First-principles data

Task: estimate the DFT-PBE result for cubic strontium titanate (+0.5% equibiaxial strain in (001)).
Answer: strain energy per atom 0.552 meV atom⁻¹ and avg. in-plane stress (+ = tension) 1.701 GPa